DFT results

r2SCAN+rVV10 predicts that hexagonal BN has a min. optical phonon freq. of 53 cm-1, a highest phonon frequency at Γ with the non-analytical term correction of 1623 cm-1 and a total width Δω of the hyperbolic spectral ranges of 323 cm-1.
r2SCAN+rVV10 predicts that NaZnP in P6_3/mmc has a min. optical phonon freq. of 68 cm-1, a highest phonon frequency at Γ with the non-analytical term correction of 395 cm-1 and a Na vibrational wavenumber (in phase with its own images) of 153 cm-1.
r2SCAN+rVV10 gives K2UGeO6 in P42/m a min. optical phonon freq. of 33 cm-1, a highest phonon frequency at Γ with the non-analytical term correction of 875 cm-1, a total width Δω of the hyperbolic spectral ranges of 310 cm-1 and a lowest polar phonon frequency of 33 cm-1.
r2SCAN+rVV10 predicts that Rb2KAs in Fm-3m has a min. optical phonon freq. of 59 cm-1, a highest phonon frequency at Γ with the non-analytical term correction of 124 cm-1 and a K vibrational wavenumber (in phase with its own images) of 74 cm-1.
r2SCAN gives Cs2KTlF6 in Fm-3m a min. optical phonon freq. of -35 cm-1.
r2SCAN+rVV10 predicts that AgAlI4 in I-4 has a min. optical phonon freq. of 32 cm-1, a highest phonon frequency at Γ with the non-analytical term correction of 349 cm-1 and an Ag vibrational wavenumber (in phase with its own images) of 80 cm-1.
r2SCAN+D4 gives LiICl4 in P-1 a min. optical phonon freq. of 18 cm-1, a highest phonon frequency at Γ with the non-analytical term correction of 337 cm-1, a total width Δω of the hyperbolic spectral ranges of 287 cm-1 and a lowest polar phonon frequency of 18 cm-1.
r2SCAN+rVV10 gives TlBiTe2 in R-3m a min. optical phonon freq. of 45 cm-1, a highest phonon frequency at Γ with the non-analytical term correction of 129 cm-1 and a Tl vibrational wavenumber (in phase with its own images) of 44 cm-1.
r2SCAN+rVV10 gives NbO2(ClO2) in P2_1 a min. optical phonon freq. of 57 cm-1, a highest phonon frequency at Γ with the non-analytical term correction of 933 cm-1, a total width Δω of the hyperbolic spectral ranges of 658 cm-1 and a lowest polar phonon frequency of 57 cm-1.
r2SCAN+rVV10 predicts that PbI2 in P42/nmc has a min. optical phonon freq. of -23 cm-1 and a highest vibrational frequency of 118 cm-1.
r2SCAN+rVV10 gives Ra2ZrSe4 in I4/mmm a min. optical phonon freq. of 45 cm-1 and a highest phonon frequency at Γ with the non-analytical term correction of 294 cm-1.
r2SCAN+rVV10 predicts that B2SO6 in Ibam has a min. optical phonon freq. of 50 cm-1, a highest phonon frequency at Γ with the non-analytical term correction of 1467 cm-1, a total width Δω of the hyperbolic spectral ranges of 799 cm-1 and a lowest polar phonon frequency of 186 cm-1.
r2SCAN+rVV10 gives TlPSe2S in Cmmm a min. optical phonon freq. of 29 cm-1, a highest phonon frequency at Γ with the non-analytical term correction of 540 cm-1 and a Tl vibrational wavenumber (in phase with its own images) of 48 cm-1.
r2SCAN+rVV10 gives K4BaV2S8 in Ibam a min. optical phonon freq. of 46 cm-1, a highest phonon frequency at Γ with the non-analytical term correction of 536 cm-1 and a K vibrational wavenumber (in phase with its own images) of 105 cm-1.
r2SCAN+rVV10 predicts that YAgSe2 in P-3m1 has a min. optical phonon freq. of 47 cm-1, a highest phonon frequency at Γ with the non-analytical term correction of 241 cm-1 and an Ag vibrational wavenumber (in phase with its own images) of 62 cm-1.
r2SCAN+rVV10 predicts that NaBBr4 in P2_1/m has a min. optical phonon freq. of -20 cm-1 and a highest phonon frequency at Γ with the non-analytical term correction of 638 cm-1.